Calculated properties

Within hybrid DFT (HSE06), Mg on the Zn site (Mg_Zn) in zincblende ZnTe (zero net charge) is found to have an on-site force constant of Mg (in any direction) of 5.5 eV/Å².